Task: estimate the HSE06 on r²SCAN geometries result for an O atom (bonded to 2 In and 2 Ga; 3.07 Å from the defect) at an O vacancy (charge 0; the missing O was bonded to 4 In; nearest metals In at 1.8 Å, In at 2.1 Å, In at 2.3 Å, In at 2.7 Å and Ga at 3.7 Å) in amorphous InGaO_x (In/Ga = 2/1) (remark: such values missed their lab check; a learned potential made the glass).
Answer: ¹⁷O NMR quadrupolar coupling parameter C_Q 3.37 MHz